Calculated properties

Q: What does a collision-limit estimate on CCSD(T)//PBE0-D3(BJ) give for the gas-phase reaction RuBr2 → RuBr + Br (remark: not checked against measurements; spin-orbit coupling is treated only roughly; the program warned about an electronic state)?
A: The log10 of an upper bound on the high-pressure rate constant in s⁻¹ (200 °C) is -21.4, the log10 of an upper bound on the high-pressure rate constant in s⁻¹ (300 °C) is -14.8 and the log10 of an upper bound on the high-pressure rate constant in s⁻¹ (400 °C) is -10.1.

Q: What does HISS give for a Ni-on-La substitution (Ni_La) in hexagonal La2O3 (μ_tot(q = 0) = 3 μB, μ_tot(q = -1) = 2 μB) (remark: such values missed their lab check)?
A: The vertical emission energy if radiative (electron capture at charge 0) is 2.54 eV and the vertical photoionization energy (electron release from charge -1) is 5.46 eV.

Q: What does r2SCAN give for an O atom (bonded to 3 Ga; 3.16 Å from the defect) at an O vacancy (charge 0; the missing O was bonded to 3 Ga; nearest metals Ga at 1.5 Å, Ga at 1.6 Å, Ga at 2.3 Å, In at 3.5 Å and Ga at 3.7 Å) in amorphous ternary oxide containing indium and gallium in a mole ratio of 1 to 5 (remark: such values missed their lab check; a learned potential made the glass)?
A: The quadrupole coupling C_Q of ¹⁷O is 4.59 MHz and the field-gradient asymmetry η is 0.65.

Task: estimate the RPBE ΔSCF on r2SCAN+rVV10 geometries result for an N atom (bonded to O and Co, and to 2 Ru of the surface) of intact adsorbed Co(CO)3(NO) on bare Ru(0001) slab (adsorption density 0.99 nm⁻²) (remark: its lab check passed, but had no case like this; partly dissociated, with a bond stretched by over 18%).
Answer: core-level N 1s binding energy (from the Fermi level, calibrated to one measured line) 398.95 eV

Task: estimate the ωB97M-V//ωB97X-D3(BJ) result for the pre-reaction complex of the gas-phase protolysis Al(CH3)2F + HF → Al(CH3)F2 + CH4 (total electron spin 0) (remark: not checked against measurements).
Answer: enthalpy at 298 K relative to the separated reactants -48.3 kJ/mol

Q: What does DD-PBE0 on HSE06 geometries give for a Ca–Zr defect pair (Ca_Hf–Zr_Hf) in baddeleyite-type HfO2 (charge -1, spin 1/2, about C1 symmetry, nucleus: Zr with 7 O at 1.95 to 2.30 Å, part of the defect, 3.83 Å from the atom with the most spin) (remark: this charge is never the stable one)?
A: The net spin on the atom (in its Voronoi cell) is 0.000 electrons.

Q: What does LDA give for HfO2 with the monoclinic P21/c structure and dual cation substitution by Y (6.25%) and P (6.25%) (0 GPa, Hf28Y2P2O64 quasirandom supercell, single configuration) (remark: not checked against measurements)?
A: The energy relative to the polar Pca21 phase is -51.4 meV per formula unit.

Task: estimate the HSE06 result for a Rh-on-In substitution (Rh_In) in zinc blende InP (F-43m) (μ_tot(q = +2) = 0 μB, μ_tot(q = +1) = 1 μB) (remark: from an extrapolated curve; such barriers missed their lab check, and real ones can be far lower).
Answer: classical capture barrier from the configuration-coordinate curves (electron capture at charge +2) 1.23 eV

Task: estimate the HSE06 on r2SCAN geometries result for an O atom (bonded to 2 Ga and 1 Zn at 1.84 to 1.94 Å) in amorphous ternary oxide containing gallium and zinc in a mole ratio of 1 to 2 (quenched, defect-free, sample ID 5) (remark: such values missed their lab check; a learned potential made the glass).
Answer: quadrupole coupling C_Q of ¹⁷O 5.16 MHz

Q: What does r2SCAN give for an ordered substitutional alloy with Sn occupying 1/32 of the Si sites in Si (Fd-3m) (Si31Sn (I-43m), uncharged cell) (remark: good to about 1 Å³)?
A: The volume change per Sn atom (from the pure host) is 12.0 Å³.

Task: estimate the HSE06 on r2SCAN+rVV10 geometries result for Zn-W co-doped Pbcn Hf0.5Zr0.5O2 (6.25 cat.% Zn, 6.25 cat.% W) (0 GPa, Hf14Zr14Zn2W2O64 quasirandom supercell, single configuration) (remark: not checked against measurements).
Answer: energy relative to the polar Pca21 phase -5.7 meV per formula unit

Q: What does HSE06 on r2SCAN geometries give for an O atom (bonded to 1 In and 2 Ga; 2.95 Å from the defect) at an O vacancy holding one H (charge -1; as H on metal; the missing O was bonded to 1 In, 1 Ga and 1 Zn; nearest metals Ga at 1.5 Å, In at 1.8 Å, Zn at 2.3 Å, In at 3.4 Å and Ga at 3.6 Å) in amorphous oxide with a metal composition of In:Ga:Zn = 1:4:1 (remark: such values missed their lab check; a learned potential made the glass; metals trap two of the electrons, and in HSE06 such forms are almost never as stable as charge +1)?
A: The quadrupole coupling C_Q of ¹⁷O is 5.14 MHz.

Q: What does HSE06 give for polar orthorhombic (Pca21) HfO2 with Ca on 6.25% of the cation sites and W on 6.25% of the cation sites (stress-free, one quasi-random Hf28Ca2W2O64 cell, single domain, axis 1 the long one and 3 along the polarization as counted from fluorite) (remark: not checked against measurements)?
A: The elastic constant C44 is 90 GPa, the elastic constant C55 is 78 GPa and the elastic constant C66 is 119 GPa.

Task: estimate the harmonic transition-state theory on r2SCAN+rVV10//rev-vdW-DF2 result for cleavage of CH2CHCH2* into CH2CHCH* + H* on a δ-Ni2Si(100) slab (cell axes b < a < c) terminated by Ni and pre-covered by 11.5 Si per nm² (slab cell with a surface area of 1.05 nm²) (remark: the same calculation in rev-vdW-DF2 missed its lab check on clean surfaces' barriers; the surface itself rearranges; the layer rearranges into a higher form than its reference, and a lower one may exist; the barrier may be too high, as the path starts above the reactants' lowest state).
Answer: log10 of the backward rate constant in s⁻¹ (300 °C, per site at unit coverages) 2.4

Q: What does HSE06 give for a Be–F defect pair (Be_Si–F_i) in 4H-SiC (lowest-energy configuration for each charge state) (remark: the pair may not be bound; its two charges lie on unlike sites or axes; not checked against measurements)?
A: The transition level above valence band (-1/-3) is 2.80 eV, the pressure coefficient of the transition level's height above the valence band (-1/-3) is 3 meV/GPa and the pressure coefficient of the transition level's depth below the conduction band (-1/-3) is -1 meV/GPa.

Q: What does ωB97M-V/SMD//B3LYP-D4 give for the first transition state in the aqueous cleavage of the Zn-O bond of Zn(OH)(H2O)2-OZn(OH)(H2O)2 (a cluster model of an oxide of In, Ga, Zn or Sn, such as IGZO or ITO) by H2PO4⁻ (3 further explicit waters, etchant at 1 mol/L, a path on which the metal first binds the new group; at this point: Zn-O forms)?
A: The Zn-O Wiberg bond order (bond to the leaving group) is 0.17 and the Zn-O Wiberg bond order (forming bond) is 0.03.